Computed values

ScHfCu2 [Fm-3m]
functional: r²SCAN
imaginary part of the interband dielectric function at 3 eV: 9.8
imaginary part of the interband dielectric function at 5 eV: 7.8

Sc3AuN [Pm-3m]
functional: r²SCAN
imaginary part of the interband dielectric function at 0.5 eV: 47
imaginary part of the interband dielectric function at 0.75 eV: 17
imaginary part of the interband dielectric function at 1 eV: 13
imaginary part of the interband dielectric function at 1.25 eV: 12
imaginary part of the interband dielectric function at 1.5 eV: 11
imaginary part of the interband dielectric function at 2 eV: 14